| compound | symmetry | system | experimental value | method | remark | result |
|---|---|---|---|---|---|---|
| Sr3AlO4F | I4/mcm, tetragonal | Cd_{Al}, sublattice concentration 1/4 | - | r2SCAN | doubtful: two programs disagree under PBEsol | ΔE_sub 8.2 eV |
| Zr4N5 | I4/m, tetragonal | (100) surface plane, 3.6 Å thick film | - | r2SCAN | - | electronic DOS in a window of about ±0.2 eV centered on the Fermi energy 0.181 states/eV per atom |
| SrMnNiAs2 | I-4m2, tetragonal | - | - | SevenNet-l3i5 (machine-learned potential) | - | polycrystalline shear modulus in the Voigt-Reuss-Hill approximation 18.36 GPa; aggregate Young's modulus Y (VRH) 49.09 GPa; elastic stiffness c11 95.68 GPa; elastic stiffness c12 30.41 GPa; elastic stiffness c13 44.88 GPa; elastic stiffness c33 47.48 GPa |
| HfVCo4 | F-43m, cubic | Vac_{Hf}[0], 24-atom simulation cell | - | PBEsol | - | average outward relaxation of the first-neighbor shell around the defect -0.116 angstrom; largest displacement magnitude among host-lattice atoms 0.394 angstrom |
| Rb2CoI4 | P21/m, monoclinic | Co_{i}[0], 28-atom simulation cell | - | HSE06 | doubtful | theoretical maximum bandgap in the neighbourhood of the Fermi energy 0.932 eV |
| HfZrTa2Ge2 | I4mm, tetragonal | W_{Ta}, sublattice concentration 1/10 | - | PBEsol | - | ΔE_sub 0.3 eV |
| FeCo3PtNi3 | R-3m | neutral Fe vacancy, 32-atom cell | - | PBEsol | - | electronic DOS in a window of about ±0.4 eV centered on the Fermi energy 1.179 states/eV per atom; DOS spin polarization near EF -56.73 %; largest single-site spin moment (m_max) 2.880 μ_B |
| Rh2Pd | I4/mmm, tetragonal | (100) surface plane, 4.0 Å thick film | - | HSE06 | doubtful: it includes the strain energy of another functional's geometry | E_surf 2.0 J/m² |
| MgZn3S4 | I-42m | Be substituting for Mg, 1 in 4 | - | r2SCAN | - | lattice parameter a 5.406 angstrom; c lattice constant 10.80 angstrom; average of the 4 shortest interatomic distances from the doping site 2.173 angstrom; ΔV_atom/V_atom -2.667 % |
| CaFe4Al8 | C2/m, monoclinic | V_{Al}[0] (14-fold site), 26-atom simulation cell | - | PBEsol | - | average outward relaxation of the first-neighbor shell around the defect -0.009 angstrom; largest displacement magnitude among host-lattice atoms 0.224 angstrom |
| Ti2V2C3N | R-3m, rhombohedral | - | - | HSE06 | - | electronic DOS in a window of about ±0.4 eV centered on the Fermi energy 0.345 states/eV per atom |
| BaBi2O6 | Fddd, orthorhombic | - | BaBi2O6 (P-31m): optical gap = 2.6 eV (diffuse reflectance) | HSE06 | - | theoretical maximum bandgap in the neighbourhood of the Fermi energy 2.492 eV; theoretical highest occupied to lowest unoccupied eigenvalue gap 2.492 eV |
| SrAu2Ge2 | P4/nmm, tetragonal | - | - | r2SCAN+SOC | doubtful: it includes the strain energy of another functional's geometry | heat of formation -0.5 eV atom⁻¹ |
| PdGeSe4 | P2/m | sheet, 2 layers | - | HSE06+D3(BJ) | - | ionization potential (IP) 6.1 eV |
| TaNb2Ge6 | C222, orthorhombic | Bi_{Ge} (next to 5 Ge, 2 Nb and 3 Ta), with 16.7% bismuth | - | r2SCAN | - | electronic DOS in a window of about ±0.4 eV centered on the Fermi energy 0.358 states/eV per atom |
| Sc4Ir3 | R-3m | (0001) surface, 7.3 Å film | - | mBEEF | doubtful: it includes the strain energy of another functional's geometry | E_surf 1.1 J/m² |
| Hf3IrAl3Si2 | P31m | - | - | r2SCAN | - | electronic DOS in a window of about ±0.4 eV centered on the Fermi energy 0.537 states/eV per atom |
| Fe2HfSi2 | Pbcm, orthorhombic | (010) surface plane, 13.9 Å thick film | - | optB86b-vdW | - | magnetic moment 0.2 Bohr magnetons per atom |
| Ta5B2Si | Fmmm | Ge substituting for Si, 1 in 4 | - | WC | - | electronic DOS in a window of about ±0.4 eV centered on the Fermi energy 0.343 states/eV per atom |
| Cs2BrClF2 | I4mm, tetragonal | V_{F}[0] (next to 1 Cl and 5 Cs), 30-atom supercell, referenced to the pure elements | - | PBEsol | - | formation energy E_f 2.8 eV |
| Mo9Pt2Ag | P2/m | - | - | EV93 | - | electronic DOS in a window of about ±0.4 eV centered on the Fermi energy 0.803 states/eV per atom |
| TiNiSnS3 | - | Bi substituting for Sn in a sheet, 1 in 6 | - | r2SCAN+rVV10 | - | electronic DOS in a window of about ±0.4 eV centered on the Fermi energy 0.359 states/eV per atom |
| CaMgIn | P31m, trigonal | Mg_{Ca}[0], 27-atom simulation cell | - | BLYP | - | electronic DOS in a window of about ±0.4 eV centered on the Fermi energy 0.579 states/eV per atom |
| ScHfIrPd | F-43m, cubic | Hf_{Ir}[0], 32-atom simulation cell | - | MS1 | - | electronic DOS in a window of about ±0.4 eV centered on the Fermi energy 0.737 states/eV per atom |
| VRuNiGa | I-4m2, tetragonal | - | - | PBEsol | - | elastic stiffness c13 196.6 GPa; elastic stiffness c33 318.6 GPa; elastic stiffness c44 83.98 GPa; Poisson's ratio (Hill) 0.366 |
| Ba2HfZrF12 | C222, orthorhombic | - | - | vdW-DF-cx | doubtful: it relaxed to a cell whose proportions differ from the given one's by over 8% | mean atomic volume 14 Å3/atom |
| Hf2S3Te | C2/m, monoclinic | ultrathin sheet, layer number N = 1 | - | rev-vdW-DF2 | doubtful | ionization potential (IP) 5.3 eV |
| cubic Cs2HfBr6 | - | (111) surface plane, 6.2 Å thick film | - | rMS-RPBEl | doubtful: it includes the strain energy of another functional's geometry | E_surf 0.0 J/m² |
| Y2Sc3In2N7 | R3m, rhombohedral | Zr_{Sc} (site 3 of 3), sublattice concentration 1/9 | - | optB88-vdW | - | theoretical maximum bandgap in the neighbourhood of the Fermi energy 0.616 eV; theoretical highest occupied to lowest unoccupied eigenvalue gap 0.000 eV |
| La4YCu5 | P4/mmm, tetragonal | - | - | v2-sregTM | - | electronic DOS in a window of about ±0.4 eV centered on the Fermi energy 1.026 states/eV per atom |
| HfSn3S4Se4 | P3m1, trigonal | V_{Sn}[0] (site 1 of 3), 36-atom supercell, referenced to the pure elements | - | OFR2 | doubtful: it includes the strain energy of another functional's geometry | formation energy E_f 2.1 eV |
| ZrS | P4/nmm | Na substituting for Zr, 1 in 16 | - | PBEsol | - | electronic DOS in a window of about ±0.4 eV centered on the Fermi energy 0.550 states/eV per atom |